DFT results

rev-vdW-DF2 gives SiCl4 adsorbed on the Si-terminated Mo3Si(110) surface precovered with 5.9 Si atoms/nm² (1.35 nm² cell) an adsorbate Cl–Si bond length of 2.04 Å. rev-vdW-DF2 predicts that SiH2Cl2 adsorbed on Si-terminated NbSi2(10-12) precovered with 7.8 CH3O per nm² (1.53 nm² cell) (remark: the surface itself rearranges; an adsorbed state may be short-lived; it may split as it lands) has an adsorbate Cl–Si bond length of 2.06 Å and an adsorbate Si–H bond length of 1.48 Å.